Simulation summary

When Ca$_{5}$Ga$_{2}$P$_{4}$ (calcium gallium phosphide) (Cmce) (under an applied pressure of 6 GPa) is calculated with DFT-r2SCAN, the density of states within about 0.4 eV of the Fermi level is 0.171 states/eV per atom.

When BaBrLaO$_{2}$ (I4mm) (cell parameters taken from LaPbO$_{2}$Br) is calculated with DFT-PBEsol, the shear modulus (Hill average) is 23.91 GPa, the Young's modulus (Hill average) is 62.60 GPa, the elastic constant C11 is 116.5 GPa, the elastic constant C12 is 48.87 GPa and the elastic constant C13 is 32.66 GPa.

When MoFe$_{3}$B$_{4}$ (molybdenum iron boride) (P$\bar{1}$) is calculated with DFT-r2SCAN, the density of states within about 0.4 eV of the Fermi level is 0.441 states/eV per atom, the spin polarisation near the Fermi level is -37.70 %, the largest spin moment on one atom is 2.520 μB and the energy relative to the Pm order is 31.59 meV/atom.

When CuIn$_{2}$MnPt$_{2}$Ti$_{2}$ (P$\bar{4}$m2) (cell parameters taken from Ti$_{2}$MnPt$_{2}$CuAl$_{2}$) is calculated with DFT-HSE06, the theoretical band gap is 0.0 eV.

When Pu$_{4}$BiAs$_{3}$ (plutonium bismuth arsenide) (Pm$\bar{3}$m) is calculated with PET-OMat-S (machine-learned potential), the energy of formation is -0.9 eV per atom.

We ran DFT-PBEsol on CoPdS$_{2}$ (cobalt palladium sulfide) (P$\bar{6}$m2) and found that its density of states within about 0.2 eV of the Fermi level is 0.682 states/eV per atom, its mean Fermi velocity is 3.355 10⁵ m/s, its shear modulus (Hill average) is 44.63 GPa, its Young's modulus (Hill average) is 120.1 GPa, its elastic constant C11 is 154.8 GPa and its elastic constant C12 is 84.94 GPa.

When HfRh$_{3}$B (hafnium rhodium boride) (Pm$\bar{3}$m) is calculated with r²SCAN+rVV10, the bulk modulus is 251 GPa.

We ran DFT (LDA) on CuAg$_{2}$Se (copper silver selenide) (C2/m) and found that its density of states within about 0.2 eV of the Fermi level is 0.251 states/eV per atom.

We ran DFT-HSE06 on SrSn$_{2}$NiF$_{8}$ (strontium tin nickel fluoride) (P2/m) and found that its net moment is 0.2 μB per atom.

We ran DFT-r2SCAN on FeAg$_{2}$ZnO$_{4}$ (iron silver zinc oxide) (P2/m) (up-up-down spin configuration) and found that its net moment is 0.2 μB per atom.

When Sn2PtS6 (C2/m) (at 6 GPa) is calculated with HISS, the mean electron mass is 0.36 electron masses.

We ran BEEF-vdW on MnFeCo6 (Cmmm) and found that its net moment is 1.6 μB per atom.

When intermetallic CoNi$_{12}$Au$_{3}$ (P4/mmm) is calculated with DFT-r2SCAN, the energy of formation is 0.1 eV per atom.

We ran DFT-PBEsol on V$_{2}$AgO$_{6}$ (vanadium silver oxide) (P$\bar{1}$) and found that its volume is 13 Å³ per atom.

When ordered Ta$_{1.75}$Nb$_{0.25}$Au (I4mm) is calculated with DFT-PBEsol, the density of states within about 0.4 eV of the Fermi level is 0.704 states/eV per atom.

When Cu$_{2}$HgS$_{2}$Te$_{2}$Zr (C2) (-2.25% [001] uniaxial strain) is calculated with PET-OMat-S (machine-learned potential), the volume is 26 Å³ per atom.